Calculated properties

## NaAgAl2S4 (I-4, no. 82), (001) in-plane biaxial strain of +1%
CHGNet 0.3.0 (machine-learned potential) results
wavenumber of the lowest-lying optical phonon at the Brillouin zone centre (negative if imaginary): 44.08 cm-1

## KSc2FeO6 (R-3, no. 148), lattice fixed to that of KLa2FeO6
CHGNet 0.3.0+D3(BJ) (machine-learned potential) results
wavenumber of the lowest-lying optical phonon at the Brillouin zone centre (negative if imaginary): 56.39 cm-1

## HgInPTe (R3m, no. 160), ε_biax = +3% in the (10-10) plane, all other strains zero
r2SCAN meta-GGA results
wavenumber of the lowest-lying optical phonon at the Brillouin zone centre (negative if imaginary): 32.80 cm-1

## CaHOI (P6_3mc, no. 186), under an applied pressure of 1.5 GPa
r2SCAN meta-GGA results
wavenumber of the lowest-lying optical phonon at the Brillouin zone centre (negative if imaginary): 43.03 cm-1
average high-frequency dielectric constant: 3.595
n∞ (orientational average): 1.896
extraordinary minus ordinary refractive index: -0.029

## Ba2ScVO6 (Fm-3m)
GGA-PBEsol results
wavenumber of the lowest-lying optical phonon at the Brillouin zone centre (negative if imaginary): 103.6 cm-1
average high-frequency dielectric constant: 6.633
isotropic average of the lattice thermal conductivity tensor at 300 K: 4.531 W/(m·K)
lattice thermal conductivity (κxx + κyy + κzz)/3 at 300 K with one isotope per element: 4.537 W/(m·K)
n∞ (orientational average): 2.575
extraordinary minus ordinary refractive index: 0.000

## RbAgF5 (C2/m)
GGA-PBEsol results
wavenumber of the lowest-lying optical phonon at the Brillouin zone centre (negative if imaginary): 60.97 cm-1

## nickel trialuminide (C2/m, no. 12), uniaxial strain ε = +1% along [100]
r2SCAN meta-GGA results
wavenumber of the lowest-lying optical phonon at the Brillouin zone centre (negative if imaginary): 102.8 cm-1

## Ta2VC3 (P4/nmm, no. 129)
GGA-PBEsol results
wavenumber of the lowest-lying optical phonon at the Brillouin zone centre (negative if imaginary): 83.16 cm-1

## B7P2Bi3Sb2 (R3m, no. 160), under an applied pressure of 5 GPa
r2SCAN meta-GGA results
wavenumber of the lowest-lying optical phonon at the Brillouin zone centre (negative if imaginary): 42.84 cm-1

## AuInS2 (R-3m)
MACE-MPA-0 (machine-learned potential) results
wavenumber of the lowest-lying optical phonon at the Brillouin zone centre (negative if imaginary): 57.50 cm-1

## LiNaAl2S4 (I-4, no. 82)
GGA-PBEsol results
wavenumber of the lowest-lying optical phonon at the Brillouin zone centre (negative if imaginary): 106.1 cm-1
average high-frequency dielectric constant: 4.246
n∞ (orientational average): 2.061
extraordinary minus ordinary refractive index: 0.018

## NaAgYInI6 (R3, no. 146)
r2SCAN meta-GGA results
wavenumber of the lowest-lying optical phonon at the Brillouin zone centre (negative if imaginary): 30.11 cm-1